DFT results

At the r²SCAN level, a neutral B interstitial in MgGa5 (space group C2/m) (36-atom cell) shows a maximum atomic displacement in the host lattice of 0.568 Å.
At the HSE03 level, a sheet of ordered In0.5Ga0.5S (space group Cm, monoclinic) (2 layers) shows a calculated band gap of 2.46 eV.
At the PET-OMat-S (machine-learned potential) level, neutral xenon at an interstitial site in Fe4Si4Y3 (space group I-43m, cubic) (33-atom cell, from the pure elements) shows an E_form of 8.00 eV.
According to WC, the neutral yttrium vacancy in Fe2GePY (space group I4mm, tetragonal) (25-atom cell, from the pure elements) (remark: doubtful: it includes the strain energy of another functional's geometry) has an E_form of 4.53 eV.